Calculated properties

[harmonic transition-state theory on optB88-vdW//rev-vdW-DF2] surface reaction CH3CHC(O)CHC_ads → CH2CHC(O)CHC_ads + H_ads on single-crystal Ru(0001) (remark: the same calculation in rev-vdW-DF2 missed its lab check on barriers): decadic logarithm of the forward rate coefficient in s⁻¹ at 200 °C = 8.6, decadic logarithm of the forward rate coefficient in s⁻¹ at 300 °C = 9.3, decadic logarithm of the forward rate coefficient in s⁻¹ at 400 °C = 9.8, log10 of the site-normalized backward rate constant in s⁻¹ at unit coverages, 300 °C = 5.7